DFT results

Calculations on the (10-10) facet of CaMgCu (#189) (thickness t = 13.0 Å) with DFT (r2SCAN) (remark: doubtful) yield a DOS within ~0.2 eV of E_F of 0.610 states/eV per atom.
Calculations on the (100) facet of Nb2Al3 (#12) (thickness t = 6.9 Å) with DFT-PBEsol yield a DOS within ~0.2 eV of E_F of 0.467 states/eV per atom.
Calculations on a film, in (010) orientation, of YPtAg (roughly 14 angstroms thick, using the ordered phase's crystallographic axes, outermost yttrium atoms replaced by lutetium) with DFT-PBEsol yield a DOS within ~0.2 eV of E_F of 0.421 states/eV per atom.
With EV93, we obtain for Cr4N (#43) a DOS within ~0.2 eV of E_F of 1.065 states/eV per atom.
With DFT (r2SCAN), we obtain for BaPd4Ge4 (#87) a DOS within ~0.2 eV of E_F of 0.298 states/eV per atom.
Calculations on the (111) facet of Y6In2C (#225) (thickness t = 5.6 Å) with DFT-PBEsol yield a DOS within ~0.2 eV of E_F of 1.327 states/eV per atom.
Calculations on a film, in (10-10) orientation, of YAgSn (thickness ~8 Å, Au replacing the outermost Ag atoms) with SOGGA yield a DOS within ~0.2 eV of E_F of 0.627 states/eV per atom.
Calculations on PdAuAg (#5) with BEEF-vdW yield a DOS within ~0.2 eV of E_F of 0.309 states/eV per atom.